{"formula": "CuNi3Sn2", "sg": "Immm", "case": "(001) surface, 12.8 Å film", "xc": "DFT (PBEsol)", "remark": "doubtful: it includes the strain energy of another functional's geometry", "surface energy [J/m²]": 1.18}
{"formula": "Ge6SiSn5", "sg": "P31m", "case": "neutral germanium vacancy (V_Ge) (site 1 of 3), 36-atom cell", "xc": "DFT (r2SCAN)", "remark": "doubtful", "computed energy separation between the highest filled and lowest empty states [eV]": 0.000}
{"formula": "O4TaY", "sg": "I-4m2", "xc": "DFT (PBE)", "relative permittivity εr (electronic contribution, averaged over directions)": 4.459, "static refractive index n(0) averaged over directions": 2.112, "extraordinary minus ordinary refractive index": -0.117}
{"formula": "CNNbZr", "sg": "P4/mmm", "case": "under +3.6% of biaxial strain in the (001) plane (on the ordered crystal's own axes)", "xc": "DFT (PBEsol)", "length of lattice vector a [angstrom]": 3.290, "length of lattice vector c [angstrom]": 4.471}
{"formula": "CoAgCuPd", "sg": "P3m1", "xc": "MACE-MPA-0 (machine-learned potential)", "average volume per atom [Å3/atom]": 15.9}
{"formula": "Al3As2Sb", "sg": "I-4m2", "xc": "PET-OMat-S (machine-learned potential)", "average volume per atom [Å3/atom]": 25.7}
{"formula": "AlPt", "case": "(110)-oriented film, about 13 Å thick", "xc": "DFT (PBEsol)", "length of lattice vector a [angstrom]": 3.057, "cell parameter along the b axis [angstrom]": 4.324, "mean nearest-neighbour (NN) spacing [angstrom]": 2.604, "distance between the outermost atomic planes [angstrom]": 10.96}
{"formula": "In2TeSe", "case": "sheet", "xc": "LAK", "remark": "doubtful", "electron affinity χ [eV]": 3.81}